Calculated properties

Q: What does PBE+D3(BJ) give for a freestanding sheet of ScBiSe$_{2}$Te (bilayer, parallel stacking, Te over Se) (remark: doubtful)?
A: The IP is 3.97 eV.

Q: What does DFT (r2SCAN) give for LaYBr$_{3}$Cl$_{3}$ (P$\bar{6}$, No. 174) (superlattice with 1/1 periodicity)?
A: The calculated band gap is 4.13 eV.